Crystal; Case; Method; Remark; XPS chemical shift of Al 2p3/2 from the substrate component [eV]
bare α-Al2O3 (0001) substrate; "surface Al atom (bonded to 3 O, and to F of the adsorbate; 0.4 Å above the adsorbate-free surface's top heavy atom) beside intact adsorbed SiF2, areal coverage of 0.73 per square nanometer"; HSE06 ΔSCF on r²SCAN+rVV10 geometries; "its lab check passed, but had no case like this; partly dissociated, with a bond stretched by over 18%; at best metastable, as a reacted form is lower"; 0.78